DFT results

## Cu5 Ni1 (space group No. 38), neutral Cu vacancy (V_Cu) (site 3 of 5), 36-atom simulation cell
DFT (PBEsol) results
density of states within about 0.4 eV of the Fermi energy: 0.532 states/eV per atom

## Co4 Ni8 Y1 (space group No. 12), neutral Y on the Co site (Y_Co), 26-atom simulation cell
DFT (r2SCAN) results
density of states within about 0.4 eV of the Fermi energy: 0.951 states/eV per atom
spin polarization near EF: -62.78 %
total spin moment ms of the cell: 20.2 μ_B
largest on-site spin moment: 1.986 μ_B

## Cr1 Hf6 Pb2 (space group No. 189)
DFT-LDA results
density of states within about 0.4 eV of the Fermi energy: 0.883 states/eV per atom

## Fe4 Ni1 Pt3 (space group No. 12), Co atom occupying a Pt lattice site (Co_Pt) (next to 8 Fe, 2 Ni and 2 Pt), 16.7% Co-doped
hybrid DFT (HSE06) results
remark: doubtful: the cells may be in different spin or electronic states, so their differences needn't come from the stated change
density of states within about 0.4 eV of the Fermi energy: 0.338 states/eV per atom
spin polarization near EF: -45.14 %
total spin moment ms of the cell: 30.35 μ_B
largest on-site spin moment: 3.458 μ_B